Computed values

| Formula | Symmetry | Case | Functional | Result | lab value |
|---|---|---|---|---|---|
| FePd9Ag2 | P4/mmm, no. 123 | neutral Fe-on-Ag antisite (Fe_Ag), 24-atom cell | optPBE-vdW | density of states N(E) averaged over approximately E_F ± 0.4 eV 1.009 states/eV per atom; spin polarization near E_F -27.24 %; total magnetic moment per cell 13.25 μ_B; largest local magnetic moment (spin contribution) 3.240 μ_B | - |
| manganese aluminum (MnAl) | Pm-3m, no. 221 | - | r2SCAN-L | density of states N(E) averaged over approximately E_F ± 0.4 eV 0.750 states/eV per atom; spin polarization near E_F -23.97 %; largest local magnetic moment (spin contribution) 2.964 μ_B | MnAl (τ, P4/mmm): ordered moment = 1.94 μB (for Mn) |
| Zr5CoSb3 | P63/mcm, no. 193 | Ti substitutional on Zr (Ti_Zr) (17-fold site), 1 in 20 | HSE06 hybrid DFT | density of states N(E) averaged over approximately E_F ± 0.4 eV 0.520 states/eV per atom | - |
| Sn5Ge7 | Cm, no. 8 | - | PBEsol+D3 | density of states N(E) averaged over approximately E_F ± 0.4 eV 0.110 states/eV per atom | - |